Crystal  Space group  Case  Theory  Remark  Substitution energy [eV]
orthorhombic PuOsB4  Cmmm  Cu substitutional on Os (CuOs), 1 in 4  PET-OMat-S (machine-learned potential)  not the ground state  1.02
cubic TaPtCuZn  F-43m  Fe substitutional on Pt (FePt), 1 in 8  DFT-HSE06  -  3.43
tetragonal Ti2Ir2Co2GaAl  P-4m2  Mn substitutional on Ti (MnTi) (site 1 of 2), 1 in 8  DFT-PBEsol  -  1.36
monoclinic CsZnAs  C2/m  P substitutional on As (PAs), 1 in 12  MACE-MPA-0 (machine-learned potential)  -  0.17
hexagonal V4InC2Sb  P-6m2  W substitutional on vanadium (W_{V}) (site 2 of 2), 1 in 16  r2SCAN-L  doubtful: it includes the strain energy of another functional's geometry  0.99
triclinic CdSnPAs  P1  Bi substitutional on P (BiP), 1 in 10  PET-OMat-S+D3(BJ) (machine-learned potential)  -  0.78
orthorhombic LiScTi2O6  Pmc21  Zn substitutional on Li (ZnLi), 1 in 4  DFT-HSE06  doubtful: it includes the strain energy of another functional's geometry  3.17
1T-SnSe2  P-3m1  Be substitutional on Sn (BeSn), 1 in 9  HSE06+D3(BJ)  doubtful: it includes the strain energy of another functional's geometry  2.56
chalcopyrite CdGeAs2  I-42d  Ru substitutional on Cd (RuCd), 1 in 10  PET-OMat-S (machine-learned potential)  -  1.29
monoclinic Sc2PdZn5  P21/m  Zr substitutional on Sc (ZrSc) (10-fold site), 1 in 8  PET-OMAD-S (machine-learned potential)  -  0.34
monoclinic Ga4Al3AsSb6  Cm  Si substitutional on Ga (SiGa) (site 3 of 4), 1 in 12  DFT-r2SCAN  doubtful  1.35
TiAl3-type Pd3In  I4/mmm  Ca substitutional on Pd (CaPd) (site 2 of 2), 1 in 24  PET-OMat-S (machine-learned potential)  -  -0.26
Heusler ScPd2In  Fm-3m  Pt substituting for Pd, 1 in 16  optPBE-vdW  -  -0.33
hexagonal BaMgAu  P-6m2  La substitutional on Ba (LaBa), 1 in 8  PET-MAD-S 1.6 (machine-learned potential)  -  0.28
full-Heusler FeCo2Ge  -  Mg substitutional on Co (MgCo), 1 in 16  r2SCAN+rVV10  doubtful: it includes the strain energy of another functional's geometry  1.85
hexagonal Hf4SeS  P-6m2  Mo substitutional on Hf (MoHf) (3-fold site), 1 in 16  DFT-HSE06  -  2.50
palmierite-type Ba3Nb2O8  -  As substitutional on Nb (AsNb), 1 in 4  DFT-PBEsol  doubtful  3.98
rhombohedral Rb4CdP2  R-3m  Ge substitutional on P (GeP), 1 in 8  DFT-r2SCAN  -  1.66
Sr5Ca2  C2/m  La substituting for Ca, 1 in 8  r2SCAN+D3(BJ)-ATM  doubtful: it includes the strain energy of another functional's geometry  0.61
Sc2S3  R-3  Zr substituting for Sc (site 1 of 3), 1 in 12  DFT (LDA)  doubtful  0.94
La3Ga4Cl  I4/mcm  F substituting for Cl, 1 in 4  DFT-PBEsol  -  -1.30
orthorhombic YPtSi  Pnma  Hf substitutional on Y (HfY), 1 in 8  DFT-HSE06  -  0.64
Ga4NP2As  P-4m2  Sn substituting for P, 1 in 8  DFT-r2SCAN  -  2.50
trigonal Ba3SrNb2O9  P-3m1  Hf substitutional on Nb (HfNb), 1 in 4  DFT-r2SCAN  doubtful  0.91
K2Ti2O5  C2/m  P substituting for O (next to 1 Ti), 1 in 20  SevenNet-l3i5 (machine-learned potential)  -  5.12
monoclinic FeCo2NiB4  Pm  Ga substitutional on B (GaB) (site 3 of 4), 1 in 16  PET-OMAD-S (machine-learned potential)  -  2.71
cinnabar HgTe  -  Al substitutional on Hg (AlHg), 1 in 12  MACE-MPA-0 (machine-learned potential)  -  -0.62
trigonal Pd2Ge  P31m  As substitutional on Pd (AsPd) (11-fold site), 1 in 18  MS-B86bl  doubtful: it includes the strain energy of another functional's geometry  1.69
orthorhombic ZnGePAs  I212121  B substitutional on Ge (BGe), 1 in 8  TM  doubtful: it includes the strain energy of another functional's geometry  0.90
hexagonal Nb5Ga4  P63/mcm  In substitutional on Ga (InGa) (9-fold site), 1 in 16  rev-vdW-DF2  doubtful: it includes the strain energy of another functional's geometry  1.09
tetragonal Co8PdS8  I4/mmm  Ni substitutional on Co (NiCo), 1 in 16  DFT-HSE06  -  -0.56
chalcopyrite CdSnAs2  -  Bi substitutional on Cd (BiCd), 1 in 8  DFT-HSE06  doubtful: it includes the strain energy of another functional's geometry  2.10